Calculated properties

MgO in Fm-3m, recoiling O atom, bonded to 6 Mg, 184-atom cell at 0 K, kicked along [-0.38 0.53 1], 33° from pointing at a bonded neighbour, on a line that passes 1.1 Å from the Mg atom 1.8 Å ahead, one trajectory after a recoil of 35.7 eV
functional: HSE06 on r2SCAN geometries
remark: not checked against measurements
energy stored in the relaxed damage: 9.67 eV

hexagonal SiC in P6$_{3}$mc, No. 186, lattice C atom given an initial recoil energy, single 42.8 eV recoil event, 4H structure, one of the nonequivalent lattice sites, 4-fold coordinated by Si, 192-atom simulation cell, T = 0 K, initial velocity ~3° from directly toward a bonded atom, at 3° to a nearest-neighbor direction and 68° to the c-axis, aimed 0.1 Å wide of the Si atom 1.9 Å ahead
functional: r²SCAN
remark: not checked against measurements
energy stored in the relaxed damage: 15.73 eV

cubic Ge in Fd$\bar{3}$m, No. 227, lattice Ge atom given an initial recoil energy, struck atom bonded to 4 Ge, 14.3 eV transferred, single event, 144 atoms per cell, 0 K, initial momentum along [-1 -0.32 -0.49], 54° off the direction to a bonded atom, Ge lying 4.7 Å downrange at a lateral offset of 0.6 Å
functional: HSE06 on r2SCAN geometries
remark: not checked against measurements
energy stored in the relaxed damage: 6.20 eV

cubic C in Fd$\bar{3}$m, No. 227, lattice C atom given an initial recoil energy, single 35.7 eV recoil event, 4 C nearest neighbours, 184-atom supercell at 0 K, initial velocity ~3° from [111] and 3° from the vector to one of those neighbours, aimed to miss the C atom 1.5 Å ahead by 0.1 Å
functional: HSE06 on r2SCAN geometries
remark: not checked against measurements; run without spin, though a magnetic state lies lower
energy stored in the relaxed damage: 17.44 eV

Si3N4, recoiling N atom, β-Si3N4 structure, off the threefold axes, bonded to 3 Si, 182-atom cell at 0 K, kicked along [-0.17 0.03 0.14 1], 56° from pointing at a bonded neighbour, on a line that passes 1.4 Å from the Si atom 1.0 Å ahead, one trajectory after a recoil of 20.6 eV
functional: r²SCAN
remark: not checked against measurements
energy stored in the relaxed damage: 9.97 eV

cubic ordered Si$_{0.5}$Ge$_{0.5}$ in F$\bar{4}$3m, No. 216, lattice Si atom given an initial recoil energy, single 18.8 eV recoil event, 4 Ge nearest neighbours, 144-atom supercell at 0 K, initial velocity ~3° from [100] and 53° from the vector to one of those neighbours, aimed to miss the Ge atom 4.2 Å ahead by 1.8 Å
functional: PBEsol on r2SCAN geometries
remark: not checked against measurements
energy stored in the relaxed damage: 6.41 eV

Si2N2O, recoiling O atom, sinoite structure, axes c < b < a, bonded to 2 Si, 200-atom cell at 0 K, kicked along [-0.25 0.08 -1], 75° from pointing at a bonded neighbour, on a line that passes 0.5 Å from the Si atom 4.8 Å ahead, one trajectory after a recoil of 10.9 eV
functional: PBEsol on r2SCAN geometries
remark: not checked against measurements
energy stored in the relaxed damage: 6.48 eV

HfO$_{2}$, lattice O atom given an initial recoil energy, monoclinic baddeleyite structure, axes a < b < c, β = 99°, bonded to 4 Hf, 192-atom cell at 0 K, kicked along [0.17 -1 0.28], 30° from pointing at a bonded neighbour, on a line that passes 1.1 Å from the Hf atom 1.9 Å ahead, one trajectory after a recoil of 35.7 eV
functional: HSE06 on r2SCAN geometries
remark: not checked against measurements
energy stored in the relaxed damage: 5.73 eV

cubic GaAs in F$\bar{4}$3m, No. 216, lattice As atom given an initial recoil energy, 144-atom simulation box at 0 K, individual trajectory at recoil energy 24.8 eV, 4 bonded Ga neighbours, impulse along [-0.08 -1 -0.75] at 33° to the direction towards one of them, As atom 4.0 Å forward along the recoil axis and 0.6 Å off it
functional: RPBE on r2SCAN geometries
remark: not checked against measurements
energy stored in the relaxed damage: 7.05 eV

SiO2, recoiling Si atom, α-quartz structure, bonded to 4 O, 180-atom cell at 0 K, kicked along [0.5 0.5 -1 -0.51], 36° from pointing at a bonded neighbour, on a line that passes 0.7 Å from the O atom 3.4 Å ahead, one trajectory after a recoil of 39.1 eV
functional: PBEsol on r2SCAN geometries
remark: not checked against measurements
energy stored in the relaxed damage: 7.76 eV